crystal & space group & theory & E_form [eV per atom] \\
\hline
BaNpCl6 & R-3, no. 148 & r2SCAN+U & -2.38 \\
Rb2U3HfO12 & R-3m, no. 166 & r²SCAN & -3.19 \\
CaTi4Se8 & R-3m, no. 166 & r²SCAN & -1.47 \\
Ba2Ce3O8 & C2/m, no. 12 & r²SCAN & -3.41 \\
Ba2USbSe6 & P21/c & r2SCAN+rVV10 & -1.53 \\
Ti2Pd9Ge & P4/mmm, no. 123 & r²SCAN & -0.56 \\
Hg2TeSe & R3m, no. 160 & r2SCAN+rVV10 & -0.18 \\
CsW(PO4)2 & C2/m, no. 12 & r2SCAN+U & -2.43 \\
Sc6Fe5Al7 & P63/mcm & r²SCAN & -0.41 \\
Na2Pu2TiSe6 & C2/m, no. 12 & r2SCAN+rVV10 & -1.58 \\
HfPd6Bi & P4/mmm, no. 123 & r²SCAN & -0.55 \\
Li4MgPt2In & P-4m2, no. 115 & r²SCAN & -0.58 \\
Ca2FeRhO6 & P21/c, no. 14 & r2SCAN+U & -2.12 \\
Sr2YGeSe5 & Cmc21, no. 36 & r2SCAN+rVV10 & -1.74 \\
Na3Tm2SbTe6 & C2/m, no. 12 & r2SCAN+rVV10 & -1.20 \\
Ba2AlGe3 & Fmmm, no. 69 & r²SCAN & -0.54 \\